{"formula": "AgCuAl6", "sg": "Fm-3m", "case": "manganese substitutional on copper (MnCu), 1 of 4 replaced", "xc": "N12", "remark": "doubtful", "spin polarization near E_F [%]": -4.87}
{"formula": "FeCoAs4", "sg": "P2/m", "xc": "TM", "spin polarization near E_F [%]": 5.57, "largest on-site spin moment [Bohr magnetons]": 0.495}
{"formula": "VSnPt2Se8", "sg": "C2/m", "xc": "r²SCAN+rVV10", "remark": "doubtful: differences from other cells or methods may come from unequal k-meshes, smearings or other settings", "spin polarization near E_F [%]": 40.22}
{"formula": "URuSi", "sg": "Pnma", "case": "Lu substituting for U, 1 in 8", "xc": "DFT (LDA)", "spin polarization near E_F [%]": 15.53, "net magnetic moment of the simulation cell (spin only) [Bohr magnetons]": 5.442, "largest on-site spin moment [Bohr magnetons]": 1.054}
{"formula": "Ti4CrCN4", "sg": "C2/m", "case": "neutral Ti vacancy (next to 1 C and 5 N), 30-atom cell", "xc": "DFT-PBEsol", "remark": "not the ground state", "spin polarization near E_F [%]": -11.68, "net magnetic moment of the simulation cell (spin only) [Bohr magnetons]": 5.434, "largest on-site spin moment [Bohr magnetons]": 1.836}
{"formula": "NdP5", "sg": "P21/m", "xc": "hybrid DFT (HSE06)", "spin polarization near E_F [%]": 7.76, "largest on-site spin moment [Bohr magnetons]": 3.006}
{"formula": "Ti2WMn3", "sg": "P4/mmm", "xc": "DFT-PBEsol", "spin polarization near E_F [%]": -15.86, "Voigt–Reuss–Hill shear modulus [GPa]": 100.8, "modulus of elasticity (Hill average) [GPa]": 264.0, "second-order elastic constant C11 [GPa]": 440.9, "second-order elastic constant C12 [GPa]": 136.5, "second-order elastic constant C13 [GPa]": 124.5}
{"formula": "Heusler InPd2Er", "case": "neutral antisite indium on the erbium sublattice, 32-site supercell", "xc": "DFT (r2SCAN)", "spin polarization near E_F [%]": -62.90, "net magnetic moment of the simulation cell (spin only) [Bohr magnetons]": 20.92, "largest on-site spin moment [Bohr magnetons]": 2.869}
{"formula": "K2TiSnO6", "sg": "P4mm", "case": "zirconium substitutional on titanium (ZrTi), 1 of 4 replaced", "xc": "DFT (r2SCAN)", "spin polarization near E_F [%]": -72.79}
{"formula": "Ta2WVS8", "sg": "P-6m2", "case": "P substituting for S (site 4 of 4), 1 in 24", "xc": "HSE06+D3(BJ)", "remark": "doubtful", "spin polarization near E_F [%]": -22.47, "net magnetic moment of the simulation cell (spin only) [Bohr magnetons]": 8.371}
{"formula": "TiFe2Al", "sg": "P4/mmm", "xc": "AM05", "remark": "doubtful: the average over energy may be far from the value at the Fermi level itself, and can even change the other way", "spin polarization near E_F [%]": -38.22}
{"formula": "CaCuP2", "case": "(100)-oriented film, thickness: approx. 10 Å, indexing: ordered cell, substitution: Y for outermost Ca", "xc": "DFT-PBEsol", "spin polarization near E_F [%]": 5.04, "largest on-site spin moment [Bohr magnetons]": 0.034}
{"formula": "Mg2CeSi2", "sg": "P4/mmm", "case": "Sr substituting for Ce, 16.7% Sr", "xc": "DFT-PBEsol", "remark": "doubtful", "spin polarization near E_F [%]": 44.18, "net magnetic moment of the simulation cell (spin only) [Bohr magnetons]": 3.425}
{"formula": "DyAgSn", "sg": "P63mc", "xc": "BEEF-vdW", "spin polarization near E_F [%]": -85.79, "largest on-site spin moment [Bohr magnetons]": 4.556}
{"formula": "TiVO4", "sg": "Pmma", "xc": "DFT (r2SCAN)", "spin polarization near E_F [%]": 99.55, "largest on-site spin moment [Bohr magnetons]": 0.913}
{"formula": "ZrCoC(10-10) surface", "sg": "P-62m", "case": "5.1 Å thin film", "xc": "r²SCAN+rVV10", "remark": "doubtful", "spin polarization near E_F [%]": -38.27}
{"formula": "UCoAs2", "sg": "P4/nmm", "case": "neutral N interstitial, 32-atom cell", "xc": "DFT-PBEsol", "spin polarization near E_F [%]": 41.52, "largest on-site spin moment [Bohr magnetons]": 1.300}
{"formula": "metallic silver", "sg": "Fm-3m", "case": "substitutional rhenium (ReAg), 1 of 27 replaced", "xc": "SCAN+rVV10", "spin polarization near E_F [%]": -19.40}
{"formula": "D019 Ni3In", "case": "arsenic substitutional on indium (AsIn), 1 of 6 replaced", "xc": "DFT (r2SCAN)", "spin polarization near E_F [%]": -38.16, "largest on-site spin moment [Bohr magnetons]": 0.298}
{"formula": "Fe2CoNi2(10-11) surface", "sg": "R-3m", "case": "8.5 Å thin film", "xc": "DFT (r2SCAN)", "spin polarization near E_F [%]": -62.07, "largest on-site spin moment [Bohr magnetons]": 3.147}
{"formula": "Mn3Co", "sg": "Fm-3m", "case": "(110) surface, 6.0 Å film", "xc": "hybrid DFT (HSE06)", "remark": "doubtful", "spin polarization near E_F [%]": -34.01}
{"formula": "gamma′-Ni3Al", "sg": "Pm-3m", "xc": "DFT-PBEsol", "remark": "doubtful: the average over energy may be far from the value at the Fermi level itself, and can even change the other way", "spin polarization near E_F [%]": -24.41}
{"formula": "Cr4AuGaC2", "sg": "P-6m2", "case": "boron substitutional on carbon (BC), 1 of 8 replaced", "xc": "r²SCAN+rVV10", "remark": "doubtful", "spin polarization near E_F [%]": 28.96, "net magnetic moment of the simulation cell (spin only) [Bohr magnetons]": 10.6, "largest on-site spin moment [Bohr magnetons]": 2.065}
{"formula": "Sc2Co3Si(10-10) surface", "sg": "P63/mmc", "case": "4.3 Å thin film", "xc": "HISS", "remark": "doubtful", "spin polarization near E_F [%]": 26.73}